When Cs2ZnTiTe4 in I-42m is calculated with DFT (PBE), the theoretical density is 4.77 g/cm³, the energy relative to competing phases is 76 meV atom⁻¹ and the cohesive energy (E_coh) is 2.95 eV per atom.
We ran DFT (r2SCAN) on BaZrV2O8 in P-3m1 and found that its theoretical density is 3.80 g/cm³, its energy relative to competing phases is -8 meV atom⁻¹ and its cohesive energy (E_coh) is 6.39 eV per atom.